First-principles data

r2SCAN+rVV10 gives RbAgAl2Cl8 in P-3 a mean Bader charge (Rb) of 0.89 e, a mean Bader charge (Ag) of 0.66 e, a mean Bader charge (Al) of 2.46 e and a mean Bader charge (Cl) of -0.81 e.
r2SCAN gives Co1 Ga2 S4 in I-4 an electron mass (in the ab plane) of 2.5 m_e and an electron mass (along c) of 3.4 m_e.
r2SCAN+rVV10 gives As2 Ge1 Te4 in Pnma a nearest neighbours (As–Te) of 2.64 Å and a nearest neighbours (Ge–Te) of 2.72 Å.
r2SCAN+rVV10 gives C15H11ClO4 in P21 a calculated band gap of 2.9 eV.
r2SCAN gives NbPd2Pt in Pmmn a reflectance (450 nm) of 59 %, a reflectance (550 nm) of 57 %, a reflectance (633 nm) of 56 % and a reflectance (650 nm) of 57 %.
r2SCAN+rVV10 shifted to the HSE06 gap predicts that S4 Tb1 Tl2 Y1 in P2/m (remark: 4f levels left out) has a calculated onset above band gap of 1.21 eV, an onset of direct absorption at 10 per μm of 3.74 eV, a direct absorption at 589 nm of 0.00 per μm and an efficiency of an ideal solar cell 0.5 μm thick by direct absorption of 1.4 %.
r2SCAN gives B1 Eu2 Os2 Si2 in C2/m a mean Bader charge (Eu) of 1.41 e, a mean Bader charge (Os) of -1.45 e, a mean Bader charge (Si) of 0.18 e and a mean Bader charge (B) of -0.28 e.
r2SCAN predicts that U3Ni3Sb4 in I-43d has a nearest neighbours (Ni–Sb) of 2.63 Å and a nearest neighbours (U–Ni) of 2.89 Å.
r2SCAN gives B2 Ru5 Si1 Y2 in P4/mbm a states at the Fermi level per eV per atom of its element (Y 4d) of 0.28, a states at the Fermi level per eV per atom of its element (Ru 4d) of 1.13, a states at the Fermi level per eV per atom of its element (Si 3p) of 0.17 and a states at the Fermi level per eV per atom of its element (B 2p) of 0.14.
HSE06 predicts that Cs6ZnF8 in R-3 has a calculated least direct gap of 7.07 eV and a calculated band gap with spin-orbit coupling of 7.07 eV.
HSE06 predicts that La1 Sb6 Y5 in C2/m has a calculated band gap with spin-orbit coupling of 0.00 eV.
r2SCAN + SOC gives BiZrNbO6 in P-31c a valence spin splitting of 0.00 meV, a valence spin splitting coefficient α of 0.00 eV Å, a conduction spin splitting of 0.00 meV and a conduction spin splitting coefficient α of 0.00 eV Å.
r2SCAN+rVV10 shifted to the HSE06 gap gives F3 O1 V1 in P212121 an onset of direct absorption at 1 per μm of 4.94 eV, a calculated onset above band gap of 0.01 eV, an onset of direct absorption at 10 per μm of 5.06 eV, a direct absorption at 589 nm of 0.00 per μm and an efficiency of an ideal solar cell 0.5 μm thick by direct absorption of 0.0 %.
r2SCAN predicts that B4 Ca1 Ru1 in Pbam has a quadrupole coupling size (Ru) of 22.1 MHz and a highest NQR line (Ru) of 5.93 MHz.
r2SCAN predicts that As1 C3 Ti4 in P63/mmc has a colour CIELAB (L*) of 74, a colour CIELAB (a*) of 0.00, a colour CIELAB (b*) of 0.00 and a colour CIELAB (C*) of 0.00.
r2SCAN+rVV10 predicts that Bi1 La1 Si1 in Cmcm has an electrons per atom (filled shells, Bi 6p) of 3.3 and a band centre from the Fermi level (filled shells, Bi 6p) of -2.14 eV.